First-principles data

Calculations on Hg1 Se1 Te1 Zn1 (C2, No. 5) (P1 order with 67% unlike pairs) with DFT-r2SCAN yield an energy relative to the ordered Cc structure of 8.529 meV atom⁻¹.
With PET-OMat-S+D3(BJ) (machine-learned potential), we obtain for HfO2 (P42/nmc) (+3% shear strain between [001] and [110]) an E_strained − E_unstrained of 0.873 meV atom⁻¹ and a shear stress of 0.810 GPa.
Calculations on TaMoNiAl (F-43m) with PET-OMat-S (machine-learned potential) yield a cell volume per atom of 15 Å³/atom.
Calculations on Bi1 Li1 S1 (P2_1/m, No. 11) with DFT (LDA) yield a shear modulus (VRH average) of 13.83 GPa, a VRH Young's modulus of 35.44 GPa, a νH of 0.282, a longitudinal sound velocity vl (polycrystalline) of 2.775 km/s, a polycrystalline transverse sound velocity of 1.530 km/s and a Debye temperature (elastic) of 177.9 K.
Calculations on Br1 Cs2 I3 Sn1 (I4mm, No. 107) with DFT-HSE06 yield a calculated bandgap of 1.4 eV.
With MACE-MPA-0+D3(BJ) (machine-learned potential), we obtain for MgSnO2 (I4mm) a formation energy per atom of -2.0 eV atom⁻¹.
Calculations on Bi1 Fe1 Nb1 O6 Sr1 (R3, No. 146) (-0.75% biaxial strain in the (0001) plane) with PBEsol+U yield a total magnetic moment per atom of 0.4 μB/atom.
With BLYP, we obtain for O2 Sn1 V1 (R-3m, No. 166) a near-Fermi-level density of states (DOS, window half-width ≈ 0.2 eV) of 0.966 states/eV per atom, an avg. Fermi velocity vF of 2.048 10⁵ m/s, a spin polarisation near the Fermi level of 90.19 % and a largest local spin magnetic moment μ_spin of 1.715 Bohr magnetons.